Calculated properties

When F-43m ZnTe with [Ga_Zn] = 1.1×10²¹ cm⁻³ (6.25% of Zn sites) (periodically arranged neutral dopants, cell fixed to the undoped r2SCAN+rVV10 one) is calculated with r2SCAN meta-GGA (remark: not checked against measurements), the mean Δa/a<sub>0</sub> (free cell) is 0.416 %, the linear lattice strain per unit dopant concentration is 3.74 Å3 and the calculated lattice-strain contribution to the doping-induced band gap change is -0.064 eV.

When heavily Br-doped In<sub>2</sub>O<sub>3</sub> (Ia-3) with 1.04% substitution on the O sublattice (4.8×10²⁰ cm⁻³) (regularly spaced neutral dopants, constrained to the pristine r2SCAN cell) is calculated with r2SCAN meta-GGA (remark: not checked against measurements), the mean Δa/a<sub>0</sub> (free cell) is 0.342 %, the linear lattice strain per unit dopant concentration is 7.18 Å3 and the calculated lattice-strain contribution to the doping-induced band gap change is -0.058 eV.

We ran r2SCAN meta-GGA on α-Ga<sub>2</sub>O<sub>3</sub> (R-3c) with Sn at 6.25% of the Ga positions and a dopant density of 2.6 × 10²¹ /cm³ (regularly spaced neutral dopants, constrained to the pristine r2SCAN cell) (remark: not checked against measurements) and found that its mean Δa/a<sub>0</sub> (free cell) is 1.050 %, its lattice strain Δc/c₀ at zero stress is 0.888 %, its strain normal to the c axis if the cell were allowed to relax is 1.131 %, its linear lattice strain per unit dopant concentration is 4.05 Å3 and its calculated lattice-strain contribution to the doping-induced band gap change is -0.356 eV.

We ran r2SCAN meta-GGA on Re-doped β-Ga<sub>2</sub>O<sub>3</sub> (C2/m, 8.33% of Ga sites substituted, 3.2×10²¹ cm⁻³) (neutral periodic dopants (6 O neighbours), undoped r2SCAN lattice) (remark: not checked against measurements) and found that its mean Δa/a<sub>0</sub> (free cell) is 0.738 %, its lattice strain along a if the cell were freed is 0.413 %, its b-axis strain for a fully relaxed cell is 1.385 %, its relaxed-cell strain normal to the ab plane is 0.417 %, its linear lattice strain per unit dopant concentration is 2.33 Å3 and its calculated lattice-strain contribution to the doping-induced band gap change is -0.169 eV.